Simulation summary

* Mg2GeSiO6 (R3, rhombohedral), R3 ordering, 75% unlike pairs: rigid-ion Morse (force field) ΔE relative to the R3 ordered structure (25% unlike pairs) 52.73 meV per atom
* Mg5Hg2O7 (magnesium mercury oxide) (R-3m, rhombohedral): MACE-MPA-0 (machine-learned potential) enthalpy of formation -2.0 eV per atom
* NiHfGeSi (Pmn21, orthorhombic), under biaxial strain of +2.4% in the (010) plane: PBEsol density of states within about 0.2 eV of the Fermi energy 0.369 states/eV per atom, strain energy 11.33 meV per atom, ⟨σ∥⟩ (tension positive) 4.952 GPa
* Sc7InN8 (scandium indium nitride) (R-3m, rhombohedral), +2.25% [0001]/[1-100] shear strain: PBE (remark: doubtful: the gap is so narrow that the bands may be inverted) electron effective mass 0.33 m0
* Li7TaO6 (lithium tantalum oxide) (R3, rhombohedral): PBEsol (remark: doubtful: the differences between the cells may be largely numerical noise or rounding) electron effective mass 2.32 m0
* MoSeTe (P-3m1, trigonal), under biaxial strain of -2.4% in the (0001) plane: LDA calculated Eg 0.5 eV
* CaSnPbCl6 (calcium tin lead chloride) (P312, trigonal): PBEsol lowest Γ-point phonon frequency excluding acoustic modes (imaginary reported as negative) 12.62 cm⁻¹
* ZrSiC2 (P63mc, hexagonal): r2SCAN hole effective mass (harmonic mean over directions) 0.739 m0